Calculated properties

When Hf₂Se₃S₃ (space group Pm, no. 6) is calculated with r2SCAN+D4, the vacuum potential step across an isolated monolayer is 0.13 eV.